Computed values

* TiSiO4 [F-43m], neutral O vacancy, 24-atom cell: LDA calculated widest gap near the Fermi level 2.361 eV, calculated gap between filled and empty levels 2.361 eV
* ordered Ti0.5Zr0.5N [P4/mmm, no. 123], neutral vacancy on the N sublattice (V_{N}) (next to 2 Ti and 4 Zr), 32-atom cell: r²SCAN+rVV10 density of states within about 0.4 eV of the Fermi level 0.430 states/eV per atom
* FeMnB2 (010) surface [Pmc2_1, no. 26], 4.0 Å film: MACE-MPA-0 (machine-learned potential) surface energy 2.6 J/m²
* BSb, free-standing 2D crystal: HSEsol ionization energy 4.8 eV